{"compound": "diffusion of the pair of substitutional Cu and a vacancy on Ni sites along the (011) twin boundary in MnP-type NiSi", "method": "DFT (r2SCAN)", "remark": "not checked against measurements", "segregation energy from the same defect in bulk NiSi (negative if bound) [eV]": -0.50}